At the GGA-PBEsol level, the (100) tetragonal Rb2SiBrI5 surface (space group I4mm) (3.9 Å thin film) shows a surface formation energy of 0.10 J/m^2.

At the RPBE level, the (111) face of cubic lithium oxide (Li2O) (space group Fm-3m) (13.2 Å thin film) shows a surface formation energy of 0.53 J/m^2.